Calculated properties

Formula; Space group; Functional; Excess enthalpy over a mechanical mixture of P4/mmm TiAuIn2 and P4/mmm ZrAuIn2 [meV atom⁻¹]
ordered Zr0.5Ti0.5AuIn2; Cmmm, No. 65; SevenNet-0 (machine-learned potential); 2.141